vapor-phase ligand metathesis of SiCl(CH3)3 with BH3 giving SiHCl(CH3)2 and BH2CH3
functional: PW6B95-D3(BJ)//ωB97X-D3(BJ)
remark: not checked against measurements
enthalpy of the singlet transition state relative to the separated reactants at 298 K: 38.5 kJ mol⁻¹

gas-phase reaction YCl2(OSiMe3) → YCl2 + OSiMe3
functional: r2SCAN-D4//PBE0-D3(BJ)
remark: not checked against measurements
BDE_298: 542.0 kJ mol⁻¹

Al (Fm-3m), Br on Al's site
functional: LAK + defect scattering theory
residual resistivity per atomic percent in the dilute limit: 5.29 μΩ cm per at.%

ZrSi2 (zirconium disilicide) (Cmcm, No. 63), (021) surface plane, outer planes as cut: Zr/Zr/Si/Si at depths of 0.0/0.3/0.9/1.3 Å, axes: 3.7 × 14.8 × 3.7 Å
functional: r2SCAN+rVV10//rev-vdW-DF2
remark: not checked against measurements
surface energy (at mid-range chemical potentials): 2.75 J m-2

the reaction CHC* → CH* + C* on Al-terminated Al3Ti(110)
functional: harmonic transition-state theory on RPBE//rev-vdW-DF2
remark: the saddle has no imaginary mode on a rigid slab
log10 k_f(200 °C) in s⁻¹: 3.6
log10 k_f(300 °C) in s⁻¹: 5.3
log10 k_f(400 °C) in s⁻¹: 6.4
base-10 logarithm of the per-site reverse rate constant in s⁻¹ at 300 °C and unit coverages: 9.3

low-density amorphous InGaZnO4 (5.24 g/cm³), O atom (bonded to 2 Ga and 2 Zn; 3.33 Å from the defect) at interstitial H (charge +1; as a hydroxyl; nearest metals Ga at 2.4 Å, Zn at 2.7 Å, Zn at 2.9 Å, Zn at 2.9 Å and Ga at 3.1 Å)
functional: DFT-r2SCAN
remark: such values missed their lab check; a learned potential made the glass
¹⁷O quadrupole coupling C_Q (eQV_zz/h): 4.37 MHz
EFG tensor asymmetry: 0.75

the gas-phase oxidative addition MoCl4 + SiH4 → MoH(SiH3)Cl4
functional: transition-state theory with Eckart tunneling on PBE0-D3(BJ)//ωB97X-D3(BJ)
remark: the same calculation in ωB97M-V missed its lab check on rates; part of the path wasn't followed, so the barrier may be higher; needs a change of spin, so may be far slower; may be far slower at low pressure; a path in another spin may be far faster
singlet-channel log₁₀[k_∞(100 °C)/(cm³ molecule⁻¹ s⁻¹)]: -31.4
singlet-channel log₁₀[k_∞(200 °C)/(cm³ molecule⁻¹ s⁻¹)]: -27.6
singlet-channel log₁₀[k_∞(300 °C)/(cm³ molecule⁻¹ s⁻¹)]: -25.1
singlet-channel log₁₀[k_∞(400 °C)/(cm³ molecule⁻¹ s⁻¹)]: -23.3

zinc-blende Ge0.5Si0.5, C_{i}, each chemical potential set to the energy per atom of the pure element
functional: r2SCAN with HSE06 band edges
remark: a lower state may be missing; not checked against measurements
defect formation energy with E_F halfway between the VBM and CBM: 3.98 eV
favored charge state for the Fermi level at the gap center: 0.00 e

CoSi2(110) slab with one As atom substituted at the Co site 3.8 Å below its Co/Si-terminated surface
functional: rev-vdW-DF2
h_As above the clean-surface top atomic plane: -3.65 angstrom
As off-centering distance: 0.14 angstrom
distance between As and the closest Si atom: 2.54 angstrom
Bader net atomic charge Q(As): -0.96 e
max. host atom displacement: 0.43 angstrom

the gas-phase dissociative ionization e⁻ + SnBr2I → SnBrI⁺ + Br + 2 e⁻
functional: PBE0-D3(BJ)//ωB97X-D3(BJ)
remark: not checked against measurements
thermochemical threshold at 0 K: 10.57 eV

reaction of Si(OSiH3)(OH)2–OSiH3 (model compound for SiO2) with H3PO4 and the H3O⁺ ion that cleaves the Si–O linkage in water, explicit solvation by 3 extra waters, 1 molar etchant in preassociated form, associative channel, distinct from the lowest channel identified
functional: ωB97M-V/C-PCM//B3LYP-D4
remark: this method missed its lab check
activation free energy at 25 °C (largest rise from the reactants or any earlier minimum): 73.3 kJ mol⁻¹

δ′-niobium(III) nitride (P63/mmc, No. 194), relaxed using the r2SCAN functional
functional: r2SCAN + SOC
ballistic-limit conductance per cross-sectional area, current crossing the (0001) plane: 0.336 ×10¹⁵ S/m²
ballistic-limit conductance per cross-sectional area, current crossing the (10-10) plane: 0.266 ×10¹⁵ S/m²
ballistic-limit conductance per cross-sectional area, current crossing the (11-20) plane: 0.274 ×10¹⁵ S/m²
ballistic-limit conductance per cross-sectional area, current crossing the (10-11) plane: 0.290 ×10¹⁵ S/m²

freestanding HfO2 membrane with (211) faces and 2 cation layers, derived from the antipolar orthorhombic Pbca polymorph, indexing cell: 10.0 × 5.2 × 5.0 Å, adsorbates: none
functional: r2SCAN+rVV10
remark: not checked against measurements
average surface M–O_2c bond length: 1.99 angstrom
Bader partial charge averaged over surface oxygen atoms bridging 2 cations: -1.26 e
average surface M–O_3c bond length: 2.15 angstrom
Bader partial charge averaged over surface oxygen atoms bridging 3 cations: -1.33 e
average surface M–O_4c bond length: 2.18 angstrom
Bader partial charge averaged over surface oxygen atoms bridging 4 cations: -1.33 e

Pd3In (Pm-3m, No. 221)
functional: r2SCAN + SOC
remark: not checked against measurements
electron-phonon coupling constant λ: 0.255
transport e-ph coupling strength λ_tr: 0.254
ω_log: 9.77 meV

α-cristobalite SiO2(101) with 4.9 single Si-OH groups per nm², etch step (*O)3Si(OH) + H2O(g) → (*O)2Si(OH)2 + *OH (H2O breaking the Si-O back bond), 1.63 nm² supercell
functional: r2SCAN+rVV10
ΔZPE of activation from the adsorbed state: -0.09 eV
zero-point energy correction to the transition-state energy, relative to the separated reactants: 0.02 eV
zero-point energy contribution to the adsorption energy prior to reaction: 0.11 eV
ZPE correction to the reaction energy (separated reactants → product): 0.11 eV

wurtzite gallium mononitride (P63mc, No. 186), Ga_{N}, charge -1, spin 1/2, about Cs symmetry, nucleus: Ga with 4 Ga at 2.20 to 2.26 Å, part of the defect and with the most spin
functional: PBEsol on HSE06 geometries
remark: the isotropic part lacks core polarization
isotropic hf interaction constant a of ⁶⁹Ga: -10.8 MHz
dipolar hyperfine coupling T(⁶⁹Ga) (A∥ = A_iso + 2T): 127 MHz